Calculated properties

substitutional Cu on an Ga site near the amorphous SiO2/amorphous InGaZnO4 interface (2.8 Å into the amorphous InGaZnO4 from interface 1) was studied in TASK (remark: one site in one model; the glass itself may hold the carrier; includes a wider rearrangement of the stack), where its transition level above valence band of amorphous InGaZnO4 (-1/-2) equals 2.12 eV.
Within r2SCAN, Mo on Al's site near the interface of amorphous Al2O3 on amorphous InGaZnO4 (0.6 Å into the amorphous Al2O3 from interface 2, at a site bonded to 4 O) (remark: one site in one model; one charge is only metastable; includes a wider rearrangement of the stack; not converged with the cell's size; an unsure charge correction; the same calculation in HSE06 missed its lab check) is found to have a transition level above valence band of amorphous InGaZnO4 (+3/+2) of 1.83 eV.